DFT results

r2SCAN gives Nb₃Rh₂Pt in No. 123 an average Nb Bader charge of 1.06 e, an average Rh Bader charge of -1.03 e and an average Pt Bader charge of -1.12 e. r2SCAN predicts that δ-lanthanum metaborate has an average La Bader charge of 2.27 e, an average B Bader charge of 2.44 e and an average O Bader charge of -1.60 e. r2SCAN predicts that AlGeF₅ in No. 71 has an average Al Bader charge of 2.65 e, an average Ge Bader charge of 1.62 e and an average F Bader charge of -0.85 e. r2SCAN gives Sc₅Ni₄Cu in No. 123 an average Sc Bader charge of 1.49 e, an average Ni Bader charge of -1.51 e and an average Cu Bader charge of -1.37 e. r2SCAN+rVV10 predicts that SbSe₂ in No. 12 has an average Sb Bader charge of 1.00 e and an average Se Bader charge of -0.50 e. r2SCAN predicts that Sc₄BiPSe₂ in No. 10 has an average Sc Bader charge of 1.62 e, an average Bi Bader charge of -1.51 e, an average P Bader charge of -1.98 e and an average Se Bader charge of -1.49 e. r2SCAN+rVV10 gives La₂ScAs₂ in No. 127 an average La Bader charge of 1.34 e, an average Sc Bader charge of 0.86 e and an average As Bader charge of -1.77 e. r2SCAN predicts that Ca₂LaRuO₆ in No. 2 has an average Ca Bader charge of 1.58 e, an average La Bader charge of 2.14 e, an average Ru Bader charge of 2.13 e and an average O Bader charge of -1.24 e. r2SCAN+rVV10 gives TaNb₂WTe₈ in No. 44 an average Ta Bader charge of 1.29 e, an average Nb Bader charge of 1.20 e, an average W Bader charge of 0.72 e and an average Te Bader charge of -0.55 e. r2SCAN predicts that YHfB4 in P6/mmm has an average Y Bader charge of 1.51 e, an average Hf Bader charge of 1.79 e and an average B Bader charge of -0.82 e. r2SCAN predicts that MgOs₃B₄ in No. 63 has an average Mg Bader charge of 1.67 e, an average Os Bader charge of -0.36 e and an average B Bader charge of -0.15 e. r2SCAN predicts that Mg₁₄InBi in No. 187 has an average In Bader charge of -3.04 e and an average Bi Bader charge of -2.59 e. r2SCAN predicts that BaPtGa₂ in No. 63 has an average Ba Bader charge of 1.24 e, an average Pt Bader charge of -1.43 e and an average Ga Bader charge of 0.09 e. r2SCAN gives Zr2FeRu5B2 in P4/mbm an average Zr Bader charge of 1.70 e, an average Fe Bader charge of 0.40 e, an average Ru Bader charge of -0.61 e and an average B Bader charge of -0.38 e. r2SCAN+rVV10 gives CsLaZnSe₃ in No. 63 an average Cs Bader charge of 0.81 e, an average La Bader charge of 1.85 e, an average Zn Bader charge of 0.72 e and an average Se Bader charge of -1.13 e. r2SCAN+rVV10 predicts that Sm₂Te₅ in No. 63 has an average Sm Bader charge of 1.71 e and an average Te Bader charge of -0.68 e.